SnAgScCa in F-43m, cubic; r2SCAN meta-GGA; elastic modulus c11 89.8 GPa; elastic modulus c12 47.2 GPa; elastic modulus c44 37.8 GPa
Bi4SnIn2Ba2 in C2/m, monoclinic; r2SCAN+rVV10; elastic modulus c11 48.3 GPa; elastic modulus c12 19.0 GPa; elastic modulus c13 18.4 GPa; elastic modulus c22 68.9 GPa; elastic modulus c23 31.4 GPa; elastic modulus c33 37.2 GPa